{"formula": "C₄H₄BI₃N₂", "sg": "#2", "xc": "DFT-LDA", "remark": "doubtful: it includes the strain energy of another functional's geometry", "formation energy [eV/atom]": -0.25}
{"formula": "HgB4O7", "sg": "Cmcm", "xc": "MS1", "formation energy [eV/atom]": -2.05}